Calculated properties

L21 ScCu2Ga, r2SCAN structure | HSE06 | Fermi velocity averaged over the Fermi surface 7.91 ×10⁵ m/s